First-principles data

Y-Zn-Sn compound Y2Zn6Sn3 (P-62m) / r2SCAN / imaginary part of the interband dielectric function at 3 eV: 19 / imaginary part of the interband dielectric function at 5 eV: 7.0
La-Y-Mg compound La4Y3Mg (P4/mmm) / r2SCAN / imaginary part of the interband dielectric function at 0.5 eV: 57 / imaginary part of the interband dielectric function at 0.75 eV: 41 / imaginary part of the interband dielectric function at 1 eV: 37 / imaginary part of the interband dielectric function at 1.25 eV: 34 / imaginary part of the interband dielectric function at 1.5 eV: 27 / imaginary part of the interband dielectric function at 2 eV: 19
Hf-Cr-Ni compound Hf2CrNi (P4/mmm) / r2SCAN / imaginary part of the interband dielectric function at 0.5 eV: 51 / imaginary part of the interband dielectric function at 0.75 eV: 39 / imaginary part of the interband dielectric function at 1 eV: 32 / imaginary part of the interband dielectric function at 1.25 eV: 28 / imaginary part of the interband dielectric function at 1.5 eV: 27 / imaginary part of the interband dielectric function at 2 eV: 18
Ca-Ir-Cu compound Ca2IrCu (P4/mmm) / r2SCAN / imaginary part of the interband dielectric function at 0.5 eV: 52 / imaginary part of the interband dielectric function at 0.75 eV: 37 / imaginary part of the interband dielectric function at 1 eV: 36 / imaginary part of the interband dielectric function at 1.25 eV: 39 / imaginary part of the interband dielectric function at 1.5 eV: 29 / imaginary part of the interband dielectric function at 2 eV: 11